Simulation summary

With DFT-r2SCAN, we obtain for SrRh3Ga2 [P6/mmm] a volume of 17.6 A^3/atom.